Fr₃NaBrCl₃ (No. 38) was studied in HSE06 hybrid DFT, where its theoretical density equals 4.359 g/cc, its avg. NN distance r_NN equals 3.245 Å, its cell parameter a equals 4.938 Å, its b-axis length equals 13.94 Å, its unit-cell parameter c equals 9.721 Å and its average nearest-neighbor distance at the 6-coordinate Na site equals 3.206 Å.